- clean Si(001)-2×1 with rebonded SB steps, reaction PH3(g) → PH2* + H* (dissociative adsorption) at the two atoms of the upper terrace's last dimer (bare Si and bare Si), 4.73 nm² cell: r2SCAN+rVV10 (remark: a bare dimer is flat rather than buckled in some state; a structure isn't fully relaxed; other bonds change too; the steps were kept buckled, though a level form with spins is lower in some methods) r(P-Si), bond formed, in the product geometry 2.27 Å, r(H-Si), bond formed, in the product geometry 1.49 Å
- H-covered Si0.5Ge0.5(100)-(2×1) in which both atoms of every dimer carry one H each, reaction Si-H* + PH3 → Si-PH2* + H2, 1.22 nm² cell: r2SCAN+rVV10 (remark: one random arrangement of the alloy) d_P-Si (new bond, product state) 2.27 Å